First-principles data

Cr1 Mn2 O24 P6 Ti3 (R3) | r2SCAN+U | rigidity modulus 63.5 GPa | modulus of elasticity 165 GPa | Poisson's ratio 0.30 | ρ 3.27 g cm⁻³ | bulk modulus of elasticity 137 GPa | universal anisotropy index A^U 0.05